[transition-state theory on ωB97M-V//r²SCAN+rVV10 with a CCSD(T) cluster correction] low-cristobalite SiO2(101) with 4.9 single silanol groups per square nanometre, reaction O-ZnMe* + H → O-Zn* + CH4 (ligand's removal by a hydrogen atom; following O-H* + ZnMe2 → O-ZnMe* + CH4; the grafted Zn is bonded to one O of the surface), 1.63 nm² cell (remark: not checked against measurements): log10 of the rate of crossing the barrier in s⁻¹ (from the gas at 1 Torr, per free site, 100 °C) = -5.0, log10 of the rate of crossing the barrier in s⁻¹ (from the gas at 1 Torr, per free site, 200 °C) = -2.9, log10 of the rate of crossing the barrier in s⁻¹ (from the gas at 1 Torr, per free site, 300 °C) = -1.5, log10 of the rate of crossing the barrier in s⁻¹ (from the gas at 1 Torr, per free site, 400 °C) = -0.5